Computed values

formula; symmetry; functional; result
Cu2AuZn2; P4/mbm; DFT-r2SCAN; "mean Bader charge (Cu) -0.12 e; mean Bader charge (Au) -0.45 e; mean Bader charge (Zn) 0.35 e"
monoclinic CaF₅Sb; P2₁/c; DFT-r2SCAN; bulk modulus 30 GPa